Computed values

Mg2Si (space group Fm-3m), +1% biaxial strain in the (110) plane by DFT-HSE06 → calculated minimum vertical band gap 2.445 eV [experimental value: unstrained Mg2Si (Fm-3m): smallest direct gap 2.17 eV]